Computed values

PtAg2H2 (space group Cmcm) was studied in r2SCAN+D4, where its average volume per atom equals 12 Å^3/atom.

Within DFT-r2SCAN, LaV2B6 (space group Immm) is found to have an average volume per atom of 10 Å^3/atom.

Within vdW-DF-cx, LaHBr2 (space group R3m) is found to have an average volume per atom of 25 Å^3/atom.

Within DFT-HSE06, Na6Ni3Si34 (space group R-3m) is found to have an average volume per atom of 18 Å^3/atom.